Calculated properties

r2SCAN meta-GGA predicts that a neutral V$_{\mathrm{Co}}$ center (next to 5 Ga and 3 Mn) in MnCo$_3$Ga$_2$ (P$\bar{3}$m1, No. 164) (36-site supercell, all Δμ = 0 relative to the elemental phases) has an energy of formation of 0.72 eV.

r2SCAN meta-GGA gives a neutral V$_{\mathrm{O}}$ center in La$_3$SeO$_3$ (R$\bar{3}$, No. 148) (28-site supercell, all Δμ = 0 relative to the elemental phases) an energy of formation of 6.56 eV.

HSE06 hybrid DFT gives a neutral V$_{\mathrm{P}}$ center in FrNa$_2$Cu$_3$P$_2$ (R$\bar{3}$m, No. 166) (32-site supercell, all Δμ = 0 relative to the elemental phases) (remark: doubtful: it includes the strain energy of another functional's geometry) an energy of formation of 3.23 eV.

PET-OMat-S (machine-learned potential) predicts that a neutral Rh$_{\mathrm{Hf}}$ center in Hf$_2$V$_3$Rh (R$\bar{3}$m, No. 166) (24-site supercell, all Δμ = 0 relative to the elemental phases) has an energy of formation of 0.31 eV.

DFT-LDA predicts that a neutral B$_{\mathrm{Al}}$ center (site 1 of 2) in InAl$_2$B$_2$As$_5$ (P1, No. 1) (30-site supercell, all Δμ = 0 relative to the elemental phases) (remark: doubtful: it includes the strain energy of another functional's geometry) has an energy of formation of 1.81 eV.

MS-PBEl gives a neutral Pd vacancy (site 3 of 4) in Pt2Pd8Bi (P-1) (33-atom cell, from the pure elements) (remark: doubtful: it includes the strain energy of another functional's geometry) an energy of formation of 0.86 eV.

PET-OMat-S (machine-learned potential) predicts that a neutral Si-on-Ti antisite (site 1 of 2) in HfTi2SiO8 (Imm2) (48-atom cell, from the pure elements) (remark: doubtful: the cell's symmetry or starting geometry may have kept it from a lower structure) has an energy of formation of 1.83 eV.

SevenNet-l3i5 (machine-learned potential) gives a neutral Pt$_{\mathrm{i}}$ center in Pt$_2$PdF$_9$ (P321, No. 150) (36-site supercell, all Δμ = 0 relative to the elemental phases) an energy of formation of 1.82 eV.

DFT (PBEsol) gives a neutral V$_{\mathrm{Zr}}$ center in Hf$_5$ZrN$_6$ (R32, No. 155) (48-site supercell, all Δμ = 0 relative to the elemental phases) an energy of formation of 4.06 eV.

r2SCAN meta-GGA predicts that a neutral V$_{\mathrm{O}}$ center (site 4 of 4) in BaGa$_4$O$_7$ (C2/c, No. 15) (24-site supercell, all Δμ = 0 relative to the elemental phases) has an energy of formation of 4.89 eV.

MACE-MPA-0 (machine-learned potential) predicts that a neutral Ca vacancy in Cs2CaSe2 (C2/c) (30-atom cell, from the pure elements) has an energy of formation of 3.31 eV.

PET-OMat-S+D3(BJ) (machine-learned potential) gives a neutral Zn$_{\mathrm{i}}$ center in ordered ZnSe$_{0.25}$Te$_{0.75}$ (P3m1, No. 156) (32-site supercell, all Δμ = 0 relative to the elemental phases) an energy of formation of 1.84 eV.

HSE06 hybrid DFT predicts that a neutral Zn-on-Hf antisite (site 1 of 2) in Hf4AuZnC2 (P-6m2) (32-atom cell, from the pure elements) (remark: doubtful: it includes the strain energy of another functional's geometry) has an energy of formation of 3.00 eV.

r2SCAN meta-GGA gives a neutral V$_{\mathrm{Pd}}$ center (site 2 of 2) in HfFePd$_6$ (P6$_3$/mmc, No. 194) (32-site supercell, all Δμ = 0 relative to the elemental phases) an energy of formation of 1.87 eV.

HSE06 hybrid DFT gives a neutral Pd$_{\mathrm{Rh}}$ center in RhPd$_2$In$_4$ (I4/mmm, No. 139) (28-site supercell, all Δμ = 0 relative to the elemental phases) (remark: doubtful: it includes the strain energy of another functional's geometry) an energy of formation of -0.14 eV.

MACE-MPA-0+D3(BJ) (machine-learned potential) predicts that a neutral Ge$_{\mathrm{Se}}$ center (site 1 of 7) in Sn$_2$Ge$_2$SSe$_7$ (P3m1, No. 156) (36-site supercell, all Δμ = 0 relative to the elemental phases) (remark: doubtful: a label or description may not fit the structure that was computed) has an energy of formation of 0.34 eV.

optB88-vdW predicts that a neutral V$_{\mathrm{Zr}}$ center in Zr$_2$AgZn$_6$ (P6/mmm, No. 191) (27-site supercell, all Δμ = 0 relative to the elemental phases) (remark: doubtful: it includes the strain energy of another functional's geometry) has an energy of formation of 2.73 eV.

AM05 gives a neutral Y vacancy in Mg8YZn4 (C2/m) (52-atom cell, from the pure elements) (remark: doubtful: it includes the strain energy of another functional's geometry) an energy of formation of 2.36 eV.

HSE06 hybrid DFT predicts that a neutral Sb$_{\mathrm{Bi}}$ center in Li$_2$BiSbTe$_4$ (P2/m, No. 10) (32-site supercell, all Δμ = 0 relative to the elemental phases) (remark: doubtful: it includes the strain energy of another functional's geometry) has an energy of formation of 0.41 eV.

BEEF-vdW predicts that a neutral Pt-on-Ag antisite (next to 4 Ag and 8 Pt) in Pt5Ag3 (Cmmm) (32-atom cell, Pt-rich) (remark: doubtful: it includes the strain energy of another functional's geometry) has an energy of formation of 0.00 eV.

SevenNet-l3i5 (machine-learned potential) predicts that a neutral V$_{\mathrm{Ir}}$ center (next to 3 Fe, 3 Ir and 6 Rh) in Fe$_2$Ir$_5$Rh$_5$ (P$\bar{1}$, No. 2) (36-site supercell, all Δμ = 0 relative to the elemental phases) (remark: not the ground state) has an energy of formation of 1.35 eV.

rVV10 predicts that a neutral Ta$_{\mathrm{Mo}}$ center (site 2 of 2) in Ta$_2$Mo$_2$S$_3$Se$_5$ (P3m1, No. 156) (36-site supercell, all Δμ = 0 relative to the elemental phases) has an energy of formation of -0.32 eV.

MACE-MPA-0 (machine-learned potential) predicts that a neutral Al$_{\mathrm{La}}$ center in La$_2$Rh$_4$AlGe$_3$ (P$\bar{4}$m2, No. 115) (40-site supercell, all Δμ = 0 relative to the elemental phases) has an energy of formation of 3.20 eV.

r2SCAN meta-GGA predicts that a neutral Si vacancy (site 5 of 6) in SnGeSi6 (P3m1) (32-atom cell, from the pure elements) has an energy of formation of 2.31 eV.